Simulation summary

Ru(0001) with 1 ML of H in fcc sites, C atom (bonded to 3 H and C; one of 2 alike) of intact adsorbed SiH3(NEt2), at a coverage of 0.99/nm² / r2SCAN on r2SCAN+rVV10 geometries (remark: the hole is probably overscreened in this small cell) / Bader charge of C (with the core hole, counting its charge): -1.10 e / adsorbate's gain of Bader electrons with the core hole (which overstates the charge transfer): 0.38
β-Ga2O3 (C2/m), Sr on Ga's site, octahedral Ga site, charge -1, no free-carrier scattering, 1e20 defects/cm³ / HSE06 (partly with r2SCAN force constants) + T-matrix and Boltzmann transport (remark: the same calculation in r2SCAN missed its lab check on dopants that give free carriers) / mean phonon-defect scattering rate from the mass change alone (1.5 THz): 0.030 ns⁻¹ / mean phonon-defect scattering rate from the mass change alone (2 THz): 0.12 ns⁻¹ / mean phonon-defect scattering rate from the mass change alone (3 THz): 0.85 ns⁻¹ / mean phonon-defect scattering rate from the mass change alone (4 THz): 6.1 ns⁻¹ / mean phonon-defect scattering rate from the mass change alone (6 THz): 4.3 ns⁻¹
elementary step HCpEt* → CpEt* + H* on the (100) surface of rhodium, EtCpH: 1-ethylcyclopentadiene / r2SCAN+rVV10//rev-vdW-DF2 (remark: the same calculation in rev-vdW-DF2 missed its lab check) / activation barrier from the adsorbed reactant: 0.08 eV / energy of the transition state relative to the gas-phase reactant: -3.02 eV
hydroxylated monoclinic ZrO2(-111), with 4.5 bridging OH per nm², band of the bend of OH bonded to Hf and two Zr (the higher in wavenumber of 2 such; one mode per cell) at the reacting site after the step O-HfCl3* + H2O → O-HfCl2(OH)* + HCl (earlier: HfCl4 binds at O-H and loses Cl as HCl), 1.3 nm² cell / rev-vdW-DF2 (remark: such values missed their lab check in r2SCAN+rVV10; the product may have lower forms) / harmonic wavenumber: 852 cm-1
SiH3SiHSiH3 adsorbed on Ru/Si-terminated CsCl-type RuSi(110) precovered with 2.1 tmm per nm², 0.97 nm² cell, tmm: trimethylenemethane / optB88-vdW//rev-vdW-DF2 (remark: the same calculation in rev-vdW-DF2 missed its lab check on clean surfaces; the surface itself rearranges; a bond is so stretched that an adsorbate may be little more than its pieces; the layer rearranges into a higher form than its reference, and a lower one may exist; an adsorbed state may be short-lived) / change in adsorption energy from the clean surface (positive if weaker): 0.25 eV
threefold-coordinated N with a dangling bond (bonded to two Ga and one Al) near Si<sub>3</sub>N<sub>4</sub>/Al<sub>0.25</sub>Ga<sub>0.75</sub>N interfaces on polar Al<sub>0.25</sub>Ga<sub>0.75</sub>N faces, 0.8 Å into the Al0.25Ga0.75N from interface 2, the N face, (000-1), of Al0.25Ga0.75N against Si3N4, total charge 0, reaction: N-H + H′2 → N-H′ + HH′ / HSE06 + transition-state theory with a kT/h prefactor (remark: one path at one site in one model; more than one step, with one saddle converged; not checked against measurements) / log10 of the zero-point-corrected forward rate per second (at 125 °C): -9.4 / log10 of the zero-point-corrected forward rate per second (at 400 °C): -0.1 / log10 of the zero-point-corrected reverse rate per second (at 125 °C): -9.4 / log10 of the zero-point-corrected reverse rate per second (at 400 °C): -0.1
low-cristobalite SiO<sub>2</sub>(101) with 4.9 single silanol groups per square nanometre, reaction O-WCl4* + ZnEt2 → O-WEtCl3* + ZnEtCl (ligand swap with a co-reactant; following O-H* + WCl5 → O-WCl4* + HCl; the grafted W is bonded to one O and one OH of the surface), in-plane supercell area 1.63 nm² / r2SCAN+rVV10 / zero-point correction to the activation barrier (from the adsorbed state): -0.04 eV / zero-point correction to the transition-state energy (relative to the separated reactants): -0.03 eV / zero-point correction to the adsorption energy before reaction: 0.01 eV / zero-point correction to the reaction energy (from the separated reactants to the separated products): -0.01 eV
a-In–Ga–Zn–O with cation ratio In:Ga:Zn = 1:2:1, Ga atom (bonded to 4 O; 3.83 Å from the defect) at an O vacancy (charge +2; the missing O was bonded to 1 In, 1 Ga and 2 Zn; nearest metals Ga at 2.5 Å, In at 2.6 Å, Zn at 2.6 Å, Zn at 3.4 Å and Ga at 3.5 Å) / LAK on r2SCAN geometries (remark: such values missed their lab check; a learned potential made the glass; the sign means little, as η is near 1) / quadrupole coupling C_Q of ⁷¹Ga: -25.0 MHz